Crystal & System & Functional & Remark & per-bond log10 TST rate (rate in s⁻¹) for 1 M preassociated etchant at T = 80 °C \\
\hline
Al–O bond cleavage by HCl in the aluminum silicate cluster model Al(OH)$_{2}$(H$_{2}$O)-OSi(OH)$_{3}$ in aqueous solution & 3 extra explicit H2O, [preassociated etchant] = 1 M, via initial coordination of the entering group to the metal & DLPNO-CCSD(T)/CBS//B3LYP-D4 plus ωB97M-V/SMD solvation & this method missed its lab check; the change with temperature is unreliable; the metal has fewer neighbors than in many solids, so may react far more easily than its film; the metal may hold too few waters; ωB97M-V's barriers on metals are below measured ones; forms with a further bridge, which can be much lower, were left out & 3.5 \\